Simulation summary

tetragonal Co₆AlGe (P4/mmm, no. 123), neutral V_{Co} (site 2 of 3), 32-atom cell, from the pure elements by GGA-PBEsol → formation energy 1.35 eV
D022 VAl₃ (I4/mmm, no. 139), Pt_{Al} (site 1 of 2), 1 in 27 by HSE → density of states within about 0.4 eV of the Fermi level 0.338 states/eV per atom
Hg2Ge2PAs3 (C2) by PBEsol+D3(BJ) → bulk modulus 69 GPa
(112̄0) rhombohedral InBiSe₂ surface (R3m, no. 160), 6.3 Å film by optB86b-vdW → electron affinity 3.97 eV
tetragonal Al₂S₃ (I4₁md, no. 109) by RS-DDH → calculated widest gap near the Fermi level 5.042 eV, calculated gap between filled and empty levels 5.042 eV [measured: Al2S3 (wurtzite): band gap 4.1 eV (298 K)]
AuCu2Zn (Pmm2), (110) surface, 6.5 Å film by MACE-MPA-0 (machine-learned potential) → surface energy 0.82 J/m²
trigonal ordered Ge₀.₂₅Si₀.₇₅ (P31m, no. 157) by GGA-PBEsol → calculated widest gap near the Fermi level 0.307 eV, calculated gap between filled and empty levels 0.307 eV
monoclinic Ge₃Si₄C₃ (Cm, no. 8), neutral V_{C} (site 1 of 3), 30-atom cell by GGA-PBEsol → density of states within about 0.4 eV of the Fermi level 0.199 states/eV per atom
Sb2AsS2 (C2/m), Pt substituting for Sb (3-fold site), 1 in 12 by optB88-vdW (remark: doubtful: it includes the strain energy of another functional's geometry) → substitution energy 1.15 eV
hexagonal LaZrNi₈B₂ (P6/mmm, no. 191), Cu_{Ni} (12-fold site), 1 in 24 by r²SCAN+SOC → density of states within about 0.4 eV of the Fermi level 0.588 states/eV per atom
orthorhombic Sc₃IrO₇ (C222₁, no. 20), neutral Sc_{Ir}, 44-atom cell by r²SCAN (remark: not the ground state) → net spin moment of the cell 8 μB, largest spin moment on one atom 1.212 μB
TaNb7AsP7 (P2), neutral As-on-P antisite (site 3 of 5), 32-atom cell by r²SCAN → mean outward shift of the defect site's first shell of neighbours 0.042 Å, largest shift of a host atom 0.046 Å